DFT results

TiCuZn6 in No. 123 was studied in DFT (r2SCAN), where its Vzz(Cu) equals -0.94 ×10²¹ V/m², its EFG asymmetry parameter η at the Cu site equals 0.00, its magnitude of the Cu quadrupole coupling constant equals 5.02 MHz and its maximum copper nuclear quadrupole resonance (NQR) frequency equals 2.51 MHz. Within DFT (r2SCAN), Mn2InC in No. 194 is found to have a Vzz(Mn) of -0.12 ×10²¹ V/m², an EFG asymmetry parameter η at the Mn site of 0.00, a magnitude of the Mn quadrupole coupling constant of 0.964 MHz, a maximum manganese nuclear quadrupole resonance (NQR) frequency of 0.289 MHz, a Vzz(In) of -14.3 ×10²¹ V/m² and an EFG asymmetry parameter η at the In site of 0.00. Within DFT (r2SCAN), NaZnAs in P4/nmm is found to have a Vzz(Na) of 0.01 ×10²¹ V/m², an EFG asymmetry parameter η at the Na site of 0.00, a magnitude of the Na quadrupole coupling constant of 0.024 MHz, a maximum sodium nuclear quadrupole resonance (NQR) frequency of 0.012 MHz, a Vzz(Zn) of -0.92 ×10²¹ V/m² and an EFG asymmetry parameter η at the Zn site of 0.00. Within r2SCAN+rVV10, Rb5AuO2 in No. 63 is found to have a Vzz(O) of -1.25 ×10²¹ V/m², an EFG asymmetry parameter η at the O site of 0.49, a magnitude of the O quadrupole coupling constant of 0.775 MHz and a maximum oxygen nuclear quadrupole resonance (NQR) frequency of 0.223 MHz. Within DFT (r2SCAN), CaRu4B4 in P42/n is found to have a Vzz(Ca) of 3.69 ×10²¹ V/m², an EFG asymmetry parameter η at the Ca site of 0.00, a magnitude of the Ca quadrupole coupling constant of 3.64 MHz, a maximum calcium nuclear quadrupole resonance (NQR) frequency of 0.780 MHz, a Vzz(Ru) of 11.6 ×10²¹ V/m² and an EFG asymmetry parameter η at the Ru site of 0.17. Within DFT (r2SCAN), YMg3Ni in No. 11 is found to have a Vzz(Y) of 4.03 ×10²¹ V/m², an EFG asymmetry parameter η at the Y site of 0.09, a Vzz(Ni) of 5.47 ×10²¹ V/m², an EFG asymmetry parameter η at the Ni site of 0.34, a magnitude of the Ni quadrupole coupling constant of 21.4 MHz and a maximum nickel nuclear quadrupole resonance (NQR) frequency of 10.9 MHz. LaZnGaAl2 in No. 119 was studied in DFT (r2SCAN), where its Vzz(La) equals 3.79 ×10²¹ V/m², its EFG asymmetry parameter η at the La site equals 0.00, its magnitude of the La quadrupole coupling constant equals 18.9 MHz, its maximum lanthanum nuclear quadrupole resonance (NQR) frequency equals 4.05 MHz, its Vzz(Zn) equals -5.03 ×10²¹ V/m² and its EFG asymmetry parameter η at the Zn site equals 0.00. SrYIn6 in No. 123 was studied in DFT (r2SCAN), where its Vzz(Sr) equals 1.21 ×10²¹ V/m², its EFG asymmetry parameter η at the Sr site equals 0.00, its magnitude of the Sr quadrupole coupling constant equals 8.92 MHz, its maximum strontium nuclear quadrupole resonance (NQR) frequency equals 1.49 MHz, its Vzz(Y) equals -2.07 ×10²¹ V/m² and its EFG asymmetry parameter η at the Y site equals 0.00. AgAlI4 in I-4 was studied in r2SCAN+rVV10, where its Vzz(I) equals 40.3 ×10²¹ V/m², its EFG asymmetry parameter η at the I site equals 0.75, its magnitude of the I quadrupole coupling constant equals 670 MHz and its maximum iodine nuclear quadrupole resonance (NQR) frequency equals 185 MHz. Within DFT (r2SCAN), Sc10Sn3Te3 in P-62m is found to have a Vzz(Sn) of 8.91 ×10²¹ V/m², an EFG asymmetry parameter η at the Sn site of 0.41, a Vzz(Te) of 3.05 ×10²¹ V/m² and an EFG asymmetry parameter η at the Te site of 0.46. Within DFT (r2SCAN), Pd7Ga in Fm-3m is found to have a Vzz(Ga) of 0.00 ×10²¹ V/m². Ni3Rh2Pt4 in C2/m was studied in DFT (r2SCAN), where its Vzz(Rh) equals 0.98 ×10²¹ V/m² and its EFG asymmetry parameter η at the Rh site equals 0.37. SrBiOsO6 in No. 163 was studied in DFT (r2SCAN), where its Vzz(Sr) equals -1.10 ×10²¹ V/m², its EFG asymmetry parameter η at the Sr site equals 0.00, its magnitude of the Sr quadrupole coupling constant equals 8.15 MHz, its maximum strontium nuclear quadrupole resonance (NQR) frequency equals 1.36 MHz, its Vzz(Bi) equals 17.6 ×10²¹ V/m² and its EFG asymmetry parameter η at the Bi site equals 0.00. Within r2SCAN+rVV10, CsKCuSb in Cmcm is found to have a Vzz(Sb) of 1.20 ×10²¹ V/m², an EFG asymmetry parameter η at the Sb site of 0.38, a magnitude of the Sb quadrupole coupling constant of 15.7 MHz and a maximum antimony nuclear quadrupole resonance (NQR) frequency of 4.59 MHz. NaGeTaO5 in No. 15 was studied in DFT (r2SCAN), where its Vzz(Na) equals 1.28 ×10²¹ V/m², its EFG asymmetry parameter η at the Na site equals 0.51, its magnitude of the Na quadrupole coupling constant equals 3.22 MHz, its maximum sodium nuclear quadrupole resonance (NQR) frequency equals 1.68 MHz, its Vzz(Ge) equals -1.91 ×10²¹ V/m² and its EFG asymmetry parameter η at the Ge site equals 0.76. Within DFT (r2SCAN), Pb2(BO3)F in P63/m is found to have a Vzz(Pb) of -31.6 ×10²¹ V/m², an EFG asymmetry parameter η at the Pb site of 0.29, a Vzz(B) of 2.75 ×10²¹ V/m², an EFG asymmetry parameter η at the B site of 0.05, a magnitude of the B quadrupole coupling constant of 2.70 MHz and a maximum boron nuclear quadrupole resonance (NQR) frequency of 1.35 MHz.